## Y$_{3}$Sc$_{2}$InN$_{6}$ (Pm, No. 6)
DFT-PBE results
electron effective mass: 0.25 m0

## Pb$_{3}$Sn$_{2}$Se$_{2}$Te$_{3}$ (I4mm, No. 107), +3% axial strain in the [110] direction
DFT-PBEsol results
remark: doubtful: the gap is so narrow that the bands may be inverted
electron effective mass: 0.32 m0